First-principles data

r2SCAN+rVV10 run on phosphorus oxyfluoride (P-3m1) finished: electron density of states mass = 0.64 m_e, effective density of conduction states at 300 K = 1.3e+19 per cm³, distance to the next conduction band = 3.02 eV, hole mass = 38 m_e, hole density of states mass = 26 m_e, effective density of valence states at 300 K = 3.4e+21 per cm³
r2SCAN+rVV10 run on Br5 K1 Zn2 (P2_1/m) finished: electron density of states mass = 0.33 m_e, effective density of conduction states at 300 K = 4.8e+18 per cm³, distance to the next conduction band = 0.84 eV, hole mass = 3.3 m_e, hole density of states mass = 4.8 m_e, effective density of valence states at 300 K = 2.7e+20 per cm³
r2SCAN+rVV10 run on Cs2 Mn1 S4 Ti1 (Fddd) finished: electron density of states mass = 3.1 m_e, effective density of conduction states at 300 K = 1.4e+20 per cm³, distance to the next conduction band of its spin = 0.27 eV, hole mass = 2.9 m_e, hole density of states mass = 5.0 m_e, effective density of valence states at 300 K = 2.8e+20 per cm³
r²SCAN run on F5 In1 Nb1 (Imma) finished: electron density of states mass = 16 m_e, effective density of conduction states at 300 K = 1.6e+21 per cm³, distance to the next conduction band of its spin = 0.41 eV, hole mass = 10 m_e, hole density of states mass = 13 m_e, effective density of valence states at 300 K = 1.1e+21 per cm³